DFT results

the gas-phase reaction [Zr(nPr)4]2 → 2 Zr(nPr)4 | ωB97M-V//PBE0-D3(BJ) (remark: not checked against measurements) | dissociation enthalpy (T = 298 K) 73.7 kJ mol⁻¹ | ΔrG (298 K, 1 bar) 0.0 kJ mol⁻¹ | ΔrG (500 K, 1 bar) -49 kJ mol⁻¹ | ΔrG (700 K, 1 bar) -98 kJ mol⁻¹
hydroxylated (-111) face of monoclinic-phase HfO2 bearing 2.3 terminal and 2.3 bridging OH groups per square nanometer, O atom (in HHfI2O; bonded to H and Hf, and to Hf of the surface) of the adsorbed product of the step O-HfI3* + H2O → O-HfI2(OH)* + HI (earlier: HfI4 binds at O-H and loses I as HI), θ = 0.76 nm⁻² | r2SCAN ΔSCF on r2SCAN+rVV10 geometries (remark: not checked against measurements; the product may have lower forms) | ΔEB(O 1s) relative to O bound to 2 H in H2O(g) -2.98 eV | initial-state component of the O 1s binding energy shift with respect to O coordinated by 2 H atoms in gaseous H2O 0.42 eV | final-state effect on the O 1s core-electron binding energy shift from O bonded to 2 H in gaseous H2O -3.40 eV
gaseous P(OEt)⁺, doublet, cation of: ethoxophosphorus | ωB97X-D3(BJ) | r(P-O) 1.512 Å
gas-phase dissociative electron attachment e⁻ + RhMe → Rh⁻ + CH3 | ωB97M-V//ωB97X-D3(BJ) (remark: not checked against measurements; a ground state's spin is unsure; an atom's spin-orbit lowering may be too small) | thermochemical reaction threshold ΔE(0 K) 1.44 eV